crystal, symmetry, case, theory, remark, result
clean (0001) surface of ruthenium, -, "band of the rock of CH3 bonded to N (the lower in wavenumber of 2 such; one mode per cell) at the reacting site after the step NMe2* → MeN=CH2* + H* (earlier: NMe2 is adsorbed alone), computational cell 1.0 nm² in area", PBEsol, not checked against measurements; the product may have lower forms, absolute IR intensity A per cell (E-field perpendicular to the surface) 0.0 km/mol
cobalt metal, No. 225, "P interstitial migration, ferromagnetically ordered", RPBE + harmonic transition-state theory, "not checked against measurements; most of the impurity would be trapped at vacancies, so a measured diffusivity would be lower", "common logarithm of the diffusion constant in m² s⁻¹ at 100 °C -19.5; common logarithm of the diffusion constant in m² s⁻¹ at 400 °C -13.6; common logarithm of the diffusion constant in m² s⁻¹ at 800 °C -10.9; effective activation energy of diffusivity, −kB d(ln D)/d(1/T), at 400 °C 0.97 eV; common logarithm of the diffusion frequency factor D₀ in m²/s at 400 °C -6.4"
protolytic elimination of HCl from SiCl4 + (CH3)2NNH2 to form SiCl3NHN(CH3)2 in the gas phase, -, -, CCSD(T)//ωB97X-D3(BJ), -, ΔrH(298 K) 4.6 kJ mol⁻¹
β-Si3N4(0001) with 6.0 NH2 and 6.0 NH per nm², -, "band of the bend of NH bonded to Hf and Si (one mode per cell) at the reacting site after the step N-H* + N-Hf(NH2)3* → (N)2Hf(NH2)2* + NH3 (earlier: HfCl4 binds at N-H and loses Cl as HCl, then NH3 replaces the grafted group's Cl with NH2, releasing HCl (three times)), 1.5 nm² cell", PBEsol, "not checked against measurements; the product may have lower forms; rough, from few k-points", "infrared band strength per cell, summed over the two in-plane axes 350 km/mol"